| crystal | space group | case | functional | remark | heat of formation [eV atom⁻¹] |
|---|---|---|---|---|---|
| Cs₂CaCdBr₆ | Fm3̄m, #225 | - | PET-MAD-S 1.6 (machine-learned potential) | - | -1.98 |
| LaRh₂Si₂N | I4/mmm, #139 | - | rev-vdW-DF2 | doubtful: it includes the strain energy of another functional's geometry | -1.18 |
| TaWNb₈ | P1̄, #2 | - | MACE-MPA-0 (machine-learned potential) | - | -0.01 |
| Sr2Cu3Sn | R-3m | - | r2SCAN+D3(BJ)-ATM+SOC | - | -0.11 |
| BaAgGaSn2 | I4mm | - | DFT-PBEsol | - | -0.49 |
| HfZrRu₂Bi₂ | P4̄m2, #115 | - | DFT-PBEsol | - | -0.25 |
| LaTiNi2Ge2 | P-3m1 | - | MACE-MPA-0 (machine-learned potential) | - | -0.76 |
| In₂AsSb | I4̄2d, #122 | - | vdW-DF2 | - | -0.17 |
| SrZrAs₂O₈ | C2/m, #12 | - | SevenNet-l3i5 (machine-learned potential) | - | -2.15 |
| aluminum orthoniobate (AlNbO₄) | I4̄m2, #119 | I4̄m2 starting geometry | MACE-MPA-0 (machine-learned potential) | - | -2.84 |
| L12 PtCo₃ | - | - | DFT-PBEsol | - | -0.04 |
| SrCaMgTeO₆ | Cm, #8 | - | SevenNet-0+D3(BJ) (machine-learned potential) | - | -2.46 |